At the r2SCAN, quasi-harmonic to first order level, TiNb2Co2NiSi3 (Pnma, #62) shows a mean linear thermal expansion at 300 K by r2SCAN of 7.2 10⁻⁶/K, a mean linear thermal expansion from 300 to 1000 K by r2SCAN of 8.0 10⁻⁶/K, a mean Grüneisen parameter at 300 K by r2SCAN of 1.67 and a thermal pressure coefficient at 300 K by r2SCAN of 4.58 MPa/K. At the r2SCAN, quasi-harmonic to first order level, Ag3AuIn2(SO4)6 (P-1, #2) shows a mean linear thermal expansion at 300 K by r2SCAN of 14.8 10⁻⁶/K, a mean linear thermal expansion from 300 to 1000 K by r2SCAN of 15.4 10⁻⁶/K, a mean Grüneisen parameter at 300 K by r2SCAN of 0.51 and a thermal pressure coefficient at 300 K by r2SCAN of 1.05 MPa/K. At the r2SCAN, quasi-harmonic to first order level, CaGe2O5 (C2/c, #15) shows a mean linear thermal expansion at 300 K by r2SCAN of 8.4 10⁻⁶/K, a mean linear thermal expansion from 300 to 1000 K by r2SCAN of 9.9 10⁻⁶/K, a mean Grüneisen parameter at 300 K by r2SCAN of 0.98 and a thermal pressure coefficient at 300 K by r2SCAN of 2.67 MPa/K.